Simulation summary

Calculations on CsHP [No. 12] with TASK yield a hole effective mass (harmonic mean over directions) of 0.881 m0. Calculations on C8H12O4 [No. 2] (at 2 GPa) with r²SCAN+D3(BJ)-ATM (remark: doubtful) yield a hole effective mass (harmonic mean over directions) of 2.186 m0. Calculations on BeMgSe4Zn2 [No. 121] with PBEsol yield a hole effective mass (harmonic mean over directions) of 0.326 m0, a polycrystalline shear modulus in the Voigt-Reuss-Hill approximation of 27.79 GPa, a Young's modulus (Voigt–Reuss–Hill average) of 72.73 GPa, an elastic constant C11 of 90.78 GPa and an elastic constant C12 of 51.88 GPa. With mBJ, we obtain for C10H12O8 [P-1] (at 4.5 GPa) (remark: doubtful) a hole effective mass (harmonic mean over directions) of 9.257 m0.